Relaxed structures from a DFT study of Si on C's site at the 30° Shockley partial in C (Fd-3m)

They can include metastable forms and reference structures, such as a clean host or a free molecule. Learned potentials proposed many of the starting structures, and made any amorphous part.

The defect in the perfect supercell (C575Si), relaxed in r2SCAN:
576
Lattice="13.0796 -12.3316 0 13.0796 12.3316 0 0 0 10.0687" pbc="T T T"
C 13.08 -10.788 0.001
C 14.532 -10.277 0.001
C 10.173 -8.731 0.001
C 14.53 -8.736 0.001
C 11.626 -8.219 0
C 15.981 -8.225 0.001
C 7.266 -6.677 0
C 11.625 -6.678 0
C 15.978 -6.684 0.002
C 8.719 -6.164 0
C 13.077 -6.166 0
C 17.427 -6.173 0.004
C 8.719 -4.624 0
C 13.075 -4.624 0.001
C 17.407 -4.625 0.017
C 5.814 -4.11 0
C 10.172 -4.11 0
C 14.526 -4.111 0.001
C 18.844 -4.118 0.015
C 5.814 -2.569 0
C 10.172 -2.57 0
C 14.529 -2.569 0.001
C 18.883 -2.562 0.001
C 23.259 -2.562 0.006
C 2.908 -2.055 0
C 7.267 -2.056 0
C 11.625 -2.056 0
C 15.982 -2.054 0.001
C 20.337 -2.006 0.015
C 2.907 -0.515 0
C 7.267 -0.515 0
C 11.626 -0.516 0
C 15.984 -0.512 0.001
C 20.336 -0.483 0.017
C 24.71 -0.508 0.001
C 0.002 0.002 0.001
C 4.36 -0.002 0
C 8.72 -0.002 0
C 13.079 -0.001 0
C 17.437 0.004 0.001
C 21.802 0.014 0.004
C 4.359 1.539 0
C 8.72 1.539 0
C 13.081 1.54 0
C 17.438 1.545 0
C 21.8 1.551 0.002
C 5.812 2.051 0.001
C 10.175 2.051 0
C 14.533 2.055 0
C 18.891 2.062 0.001
C 23.254 2.062 0.001
C 5.809 3.59 0.001
C 10.177 3.589 0.002
C 14.534 3.596 0
C 18.892 3.601 0
C 7.265 4.104 0.002
C 11.63 4.106 0.001
C 15.987 4.111 0
C 20.346 4.114 0
C 7.262 5.643 0.006
C 11.633 5.647 0.002
C 15.988 5.652 0
C 8.74 6.132 0.032
C 13.085 6.164 0.001
C 17.441 6.167 0
C 13.088 7.706 0.002
C 17.441 7.708 0
C 10.212 8.213 0.032
C 14.538 8.221 0
C 14.535 9.763 0
C 11.631 10.279 0.002
C 8.807 7.646 0.145
C 12.353 -10.275 1.259
C 12.352 -8.734 1.259
C 16.71 -8.737 1.259
C 9.446 -8.218 1.259
C 13.804 -8.222 1.259
C 9.446 -6.678 1.259
C 13.802 -6.68 1.26
C 18.161 -6.684 1.26
C 6.54 -6.164 1.258
C 10.898 -6.165 1.259
C 15.253 -6.168 1.261
C 6.541 -4.623 1.258
C 10.898 -4.624 1.259
C 15.247 -4.625 1.264
C 19.614 -4.63 1.264
C 7.993 -4.11 1.258
C 12.35 -4.111 1.259
C 16.693 -4.112 1.266
C 21.084 -4.118 1.301
C 3.635 -2.569 1.259
C 7.993 -2.569 1.258
C 12.351 -2.57 1.259
C 16.706 -2.568 1.261
C 21.076 -2.562 1.264
C 5.087 -2.055 1.259
C 9.446 -2.056 1.258
C 13.804 -2.055 1.259
C 18.161 -2.052 1.26
C 22.53 -2.05 1.262
C 0.729 -0.513 1.259
C 5.087 -0.515 1.259
C 9.447 -0.516 1.258
C 13.805 -0.515 1.259
C 18.163 -0.508 1.261
C 22.528 -0.507 1.261
C 2.181 0 1.259
C 6.54 -0.002 1.259
C 10.9 -0.003 1.258
C 15.258 0.001 1.259
C 19.614 0.019 1.266
C 23.982 0.004 1.26
C 2.18 1.541 1.259
C 6.54 1.538 1.259
C 10.901 1.537 1.259
C 15.259 1.542 1.259
C 23.98 1.545 1.259
C 19.616 1.553 1.264
C 3.632 2.054 1.259
C 7.993 2.051 1.259
C 12.355 2.052 1.259
C 16.712 2.057 1.259
C 21.072 2.062 1.26
C 7.994 3.589 1.261
C 12.356 3.593 1.259
C 16.713 3.598 1.259
C 21.072 3.601 1.26
C 5.084 4.107 1.26
C 9.454 4.093 1.268
C 13.809 4.109 1.259
C 18.166 4.114 1.259
C 9.458 5.621 1.274
C 13.811 5.651 1.259
C 18.167 5.654 1.259
C 6.537 6.16 1.262
C 10.911 6.158 1.264
C 15.263 6.166 1.259
C 10.933 7.707 1.274
C 15.264 7.707 1.259
C 12.372 8.22 1.268
C 16.716 8.222 1.258
C 12.36 9.764 1.261
C 13.81 10.278 1.26
C 13.08 -10.789 2.518
C 14.533 -10.276 2.518
C 10.172 -8.733 2.518
C 14.531 -8.735 2.518
C 11.625 -8.22 2.518
C 15.984 -8.223 2.518
C 7.266 -6.677 2.517
C 11.624 -6.679 2.518
C 15.982 -6.681 2.518
C 8.719 -6.164 2.517
C 13.076 -6.166 2.518
C 17.435 -6.168 2.518
C 8.719 -4.624 2.517
C 13.074 -4.625 2.518
C 17.432 -4.625 2.519
C 5.814 -4.11 2.517
C 10.171 -4.11 2.517
C 14.525 -4.111 2.519
C 18.889 -4.112 2.519
C 5.814 -2.569 2.517
C 10.172 -2.57 2.517
C 14.529 -2.569 2.518
C 18.891 -2.568 2.517
C 23.257 -2.567 2.52
C 2.909 -2.055 2.517
C 7.267 -2.056 2.517
C 11.625 -2.057 2.517
C 15.982 -2.054 2.518
C 20.346 -2.051 2.519
C 2.908 -0.514 2.517
C 7.267 -0.516 2.517
C 11.626 -0.517 2.517
C 15.984 -0.513 2.518
C 20.345 -0.507 2.519
C 24.708 -0.512 2.518
C 0.002 0.001 2.518
C 4.361 -0.001 2.517
C 8.72 -0.003 2.517
C 13.079 -0.002 2.517
C 17.437 0.003 2.518
C 21.8 0.005 2.518
C 4.36 1.54 2.517
C 8.721 1.537 2.518
C 13.081 1.539 2.517
C 17.438 1.545 2.518
C 21.799 1.546 2.518
C 10.176 2.047 2.519
C 5.813 2.053 2.518
C 14.534 2.055 2.517
C 18.891 2.063 2.519
C 23.253 2.058 2.518
C 5.812 3.593 2.518
C 10.178 3.584 2.521
C 14.535 3.596 2.517
C 18.892 3.602 2.518
C 7.266 4.106 2.518
C 11.631 4.104 2.519
C 15.988 4.111 2.517
C 20.346 4.114 2.518
C 7.266 5.647 2.52
C 11.634 5.646 2.52
C 15.989 5.652 2.517
C 8.723 6.157 2.524
C 13.087 6.163 2.519
C 17.441 6.168 2.517
C 8.721 7.706 2.541
C 13.093 7.707 2.521
C 17.442 7.708 2.517
C 10.183 8.221 2.524
C 14.542 8.221 2.519
C 14.537 9.763 2.518
C 11.631 10.278 2.518
C 12.353 -10.275 3.776
C 12.352 -8.734 3.776
C 16.712 -8.736 3.776
C 9.446 -8.219 3.776
C 13.805 -8.221 3.776
C 9.445 -6.678 3.776
C 13.803 -6.68 3.776
C 18.163 -6.682 3.776
C 6.54 -6.164 3.776
C 10.898 -6.165 3.776
C 15.256 -6.167 3.776
C 6.54 -4.623 3.776
C 10.897 -4.624 3.776
C 15.254 -4.625 3.776
C 19.617 -4.626 3.776
C 7.993 -4.11 3.776
C 12.348 -4.111 3.776
C 16.708 -4.111 3.776
C 21.076 -4.113 3.776
C 3.636 -2.569 3.776
C 7.993 -2.57 3.776
C 12.351 -2.57 3.776
C 16.71 -2.569 3.776
C 21.074 -2.567 3.776
C 5.088 -2.055 3.776
C 9.446 -2.056 3.776
C 13.803 -2.055 3.776
C 18.165 -2.054 3.776
C 22.528 -2.053 3.776
C 0.729 -0.513 3.776
C 5.087 -0.515 3.776
C 9.447 -0.517 3.776
C 13.805 -0.514 3.776
C 18.165 -0.512 3.776
C 22.527 -0.51 3.776
C 2.181 0 3.776
C 6.54 -0.002 3.776
C 10.901 -0.004 3.776
C 15.258 0.001 3.776
C 19.618 0.005 3.776
C 23.98 0.002 3.776
C 2.18 1.541 3.776
C 6.54 1.539 3.776
C 10.902 1.534 3.776
C 15.259 1.542 3.776
C 19.618 1.547 3.776
C 23.98 1.543 3.776
C 3.633 2.054 3.776
C 7.994 2.051 3.776
C 12.355 2.051 3.776
C 16.712 2.057 3.776
C 21.072 2.059 3.776
C 7.994 3.591 3.776
C 12.357 3.592 3.776
C 16.713 3.599 3.776
C 21.072 3.6 3.776
C 5.085 4.108 3.776
C 9.45 4.101 3.776
C 13.81 4.108 3.776
C 18.166 4.115 3.776
C 9.45 5.643 3.776
C 13.812 5.65 3.776
C 18.167 5.655 3.776
C 6.538 6.162 3.776
C 10.905 6.162 3.776
C 15.264 6.165 3.776
C 10.909 7.707 3.776
C 15.268 7.708 3.776
C 12.363 8.221 3.776
C 16.718 8.222 3.776
C 12.358 9.763 3.776
C 13.81 10.277 3.776
C 13.08 -10.789 5.034
C 14.533 -10.277 5.034
C 10.172 -8.733 5.034
C 14.531 -8.736 5.034
C 11.625 -8.22 5.034
C 15.984 -8.223 5.034
C 7.266 -6.677 5.034
C 11.624 -6.679 5.034
C 15.982 -6.681 5.034
C 8.719 -6.164 5.034
C 13.076 -6.166 5.034
C 17.435 -6.168 5.033
C 8.719 -4.624 5.034
C 13.074 -4.625 5.033
C 17.432 -4.625 5.032
C 5.814 -4.11 5.035
C 10.171 -4.111 5.034
C 14.525 -4.111 5.032
C 18.889 -4.112 5.033
C 5.814 -2.569 5.034
C 10.172 -2.57 5.034
C 14.529 -2.569 5.033
C 18.891 -2.568 5.035
C 23.257 -2.567 5.032
C 2.909 -2.055 5.034
C 7.267 -2.056 5.034
C 11.625 -2.057 5.035
C 15.982 -2.054 5.033
C 20.346 -2.051 5.033
C 2.908 -0.514 5.034
C 7.267 -0.516 5.034
C 11.626 -0.517 5.035
C 15.984 -0.513 5.034
C 20.345 -0.507 5.032
C 24.708 -0.512 5.034
C 0.002 0.001 5.034
C 4.361 -0.001 5.034
C 8.72 -0.003 5.034
C 13.079 -0.002 5.034
C 17.437 0.003 5.033
C 21.8 0.005 5.033
C 4.36 1.54 5.034
C 8.721 1.537 5.034
C 13.081 1.539 5.034
C 17.438 1.545 5.033
C 21.799 1.546 5.034
C 10.176 2.047 5.032
C 5.813 2.053 5.034
C 14.534 2.055 5.034
C 18.891 2.063 5.032
C 23.253 2.058 5.034
C 5.812 3.593 5.034
C 10.178 3.584 5.03
C 14.535 3.596 5.034
C 18.892 3.602 5.033
C 7.266 4.106 5.033
C 11.631 4.104 5.032
C 15.988 4.111 5.034
C 20.346 4.114 5.034
C 7.266 5.647 5.032
C 11.634 5.646 5.032
C 15.989 5.652 5.034
C 8.723 6.157 5.028
C 13.087 6.163 5.032
C 17.441 6.168 5.035
C 8.721 7.706 5.011
C 13.093 7.707 5.03
C 17.442 7.708 5.035
C 10.183 8.221 5.028
C 14.542 8.221 5.032
C 14.537 9.763 5.034
C 11.631 10.278 5.033
C 12.353 -10.275 6.292
C 12.352 -8.734 6.292
C 16.71 -8.737 6.292
C 9.446 -8.218 6.293
C 13.804 -8.222 6.292
C 9.446 -6.678 6.293
C 13.802 -6.681 6.292
C 18.161 -6.684 6.291
C 6.54 -6.164 6.293
C 10.898 -6.165 6.293
C 15.253 -6.168 6.291
C 6.541 -4.623 6.293
C 10.898 -4.624 6.293
C 15.247 -4.625 6.288
C 19.614 -4.63 6.287
C 7.993 -4.11 6.293
C 12.35 -4.111 6.293
C 16.693 -4.112 6.285
C 21.084 -4.119 6.251
C 3.635 -2.569 6.293
C 7.993 -2.569 6.293
C 12.351 -2.57 6.293
C 16.706 -2.568 6.291
C 21.076 -2.562 6.287
C 5.087 -2.055 6.293
C 9.446 -2.056 6.293
C 13.804 -2.055 6.293
C 18.161 -2.052 6.291
C 22.53 -2.05 6.29
C 0.729 -0.513 6.292
C 5.087 -0.515 6.293
C 9.447 -0.516 6.293
C 13.805 -0.515 6.293
C 18.163 -0.508 6.291
C 22.528 -0.507 6.291
C 2.181 0 6.293
C 6.54 -0.002 6.293
C 10.9 -0.003 6.293
C 15.258 0.001 6.293
C 19.614 0.019 6.285
C 23.981 0.004 6.292
C 2.18 1.541 6.293
C 6.54 1.538 6.292
C 10.901 1.537 6.293
C 15.259 1.542 6.293
C 23.98 1.545 6.292
C 19.616 1.553 6.288
C 3.632 2.053 6.292
C 7.993 2.051 6.292
C 12.355 2.052 6.293
C 16.712 2.057 6.293
C 21.072 2.062 6.291
C 7.994 3.589 6.29
C 12.356 3.593 6.292
C 16.713 3.598 6.293
C 21.072 3.601 6.292
C 5.084 4.107 6.292
C 9.454 4.093 6.283
C 13.809 4.109 6.293
C 18.166 4.114 6.293
C 9.458 5.621 6.277
C 13.811 5.651 6.292
C 18.167 5.654 6.293
C 6.537 6.16 6.289
C 10.911 6.158 6.287
C 15.263 6.166 6.293
C 10.933 7.707 6.277
C 15.264 7.707 6.293
C 12.372 8.22 6.283
C 16.716 8.222 6.293
C 12.36 9.764 6.29
C 13.81 10.278 6.292
C 8.807 7.645 7.407
C 15.978 -6.684 7.55
C 17.427 -6.173 7.547
C 17.407 -4.625 7.535
C 18.844 -4.118 7.537
C 23.259 -2.562 7.545
C 20.337 -2.006 7.537
C 20.335 -0.483 7.534
C 21.802 0.014 7.548
C 21.8 1.551 7.55
C 10.177 3.589 7.55
C 7.265 4.104 7.55
C 7.262 5.643 7.545
C 11.633 5.647 7.55
C 8.74 6.131 7.52
C 13.088 7.706 7.55
C 10.212 8.213 7.52
C 11.631 10.279 7.55
C 13.08 -10.788 7.551
C 14.532 -10.277 7.551
C 10.173 -8.731 7.551
C 14.53 -8.736 7.551
C 11.626 -8.219 7.551
C 15.981 -8.225 7.551
C 7.266 -6.677 7.551
C 11.625 -6.678 7.551
C 8.719 -6.164 7.551
C 13.077 -6.166 7.551
C 8.719 -4.624 7.552
C 13.075 -4.624 7.551
C 5.814 -4.11 7.552
C 10.172 -4.11 7.551
C 14.526 -4.111 7.55
C 5.814 -2.569 7.552
C 10.172 -2.57 7.552
C 14.529 -2.569 7.551
C 18.883 -2.562 7.551
C 2.908 -2.055 7.551
C 7.267 -2.056 7.552
C 11.625 -2.056 7.551
C 15.982 -2.054 7.551
C 2.907 -0.515 7.551
C 7.267 -0.515 7.551
C 11.626 -0.516 7.552
C 15.984 -0.512 7.551
C 24.71 -0.508 7.551
C 0.002 0.002 7.551
C 4.36 -0.002 7.551
C 8.72 -0.002 7.552
C 13.079 -0.001 7.551
C 17.437 0.004 7.551
C 4.359 1.539 7.551
C 8.72 1.539 7.551
C 13.081 1.54 7.551
C 17.438 1.545 7.551
C 5.812 2.051 7.551
C 10.175 2.051 7.551
C 14.533 2.055 7.551
C 18.891 2.062 7.55
C 23.254 2.062 7.551
C 5.809 3.59 7.551
C 14.534 3.596 7.551
C 18.892 3.601 7.551
C 11.63 4.106 7.551
C 15.987 4.111 7.551
C 20.346 4.114 7.551
C 15.988 5.652 7.551
C 13.085 6.164 7.551
C 17.441 6.167 7.552
C 17.441 7.708 7.552
C 14.538 8.221 7.551
C 14.535 9.763 7.551
C 12.356 -10.271 8.81
C 12.354 -8.732 8.81
C 16.705 -8.745 8.81
C 9.446 -8.218 8.81
C 13.805 -8.22 8.81
C 9.446 -6.678 8.81
C 13.803 -6.68 8.81
C 18.144 -6.709 8.81
C 6.54 -6.164 8.81
C 10.898 -6.165 8.81
C 15.254 -6.167 8.81
C 19.58 -6.199 8.81
C 19.447 -4.685 8.81
C 6.54 -4.623 8.81
C 10.898 -4.624 8.81
C 15.25 -4.625 8.81
C 7.993 -4.11 8.81
C 12.35 -4.111 8.81
C 16.698 -4.11 8.81
Si 21.072 -4.11 8.81
C 3.635 -2.569 8.81
C 7.993 -2.569 8.81
C 12.351 -2.57 8.81
C 16.706 -2.568 8.81
C 21.073 -2.386 8.81
C 5.087 -2.055 8.81
C 9.446 -2.056 8.81
C 13.804 -2.055 8.81
C 18.159 -2.05 8.81
C 22.544 -2.007 8.81
C 0.728 -0.514 8.81
C 5.087 -0.515 8.81
C 9.447 -0.515 8.81
C 13.805 -0.514 8.81
C 18.162 -0.508 8.81
C 22.546 -0.483 8.81
C 2.18 -0.001 8.81
C 6.54 -0.001 8.81
C 10.9 -0.002 8.81
C 15.258 0.001 8.81
C 19.614 0.015 8.81
C 23.989 0.018 8.81
C 2.178 1.538 8.81
C 6.54 1.539 8.81
C 10.901 1.538 8.81
C 15.259 1.542 8.81
C 19.617 1.551 8.81
C 23.985 1.552 8.81
C 3.629 2.05 8.81
C 7.993 2.053 8.81
C 12.354 2.053 8.81
C 16.712 2.057 8.81
C 21.072 2.061 8.81
C 7.994 3.594 8.81
C 12.356 3.594 8.81
C 16.713 3.598 8.81
C 21.072 3.601 8.81
C 5.073 4.094 8.81
C 9.45 4.104 8.81
C 13.808 4.109 8.81
C 18.166 4.114 8.81
C 9.456 5.643 8.81
C 13.81 5.651 8.81
C 18.167 5.654 8.81
C 10.907 6.161 8.81
C 15.262 6.166 8.81
C 10.912 7.701 8.81
C 15.264 7.707 8.81
C 12.36 8.22 8.81
C 16.715 8.222 8.81
C 12.355 9.763 8.81
C 13.808 10.276 8.81
